Calculated properties

formula	space group	method	avg. NN distance at the Y site (6 neighbors) [Å]
monoclinic Al$_2$GaYO$_6$	Cm	PBEsol	2.219
monoclinic InYSc$_4$N$_6$	Pm	PBEsol	2.347
monoclinic Al$_2$InYO$_6$	Cm	PBEsol	2.241
Li2ScYS4	C2/m	r2SCAN	2.707
monoclinic AgH$_4$YO$_4$	P2/m	PBE+D3(BJ)	2.269
ScYN2	P2/m	PBEsol	2.371
monoclinic InY$_3$N$_4$	C2/m	PBE	2.424
M'-type TaYO$_4$	-	PBE	2.327